1. H3HfTi (P2/m, no. 10), element: H: a learned potential, harmonic, on a structure that the potential relaxed and DFT didn't MLIP-predicted lowest ω_opt(Γ) (< 0 if imaginary) 92 1/cm, ML-potential frequency of the top Gamma-point phonon excluding the LO shift 1436 1/cm, phonon ω_min over cell-doubling q (ML potential, < 0 if imaginary) 45 1/cm, highest phonon frequency from a machine-learned interatomic potential 1445 1/cm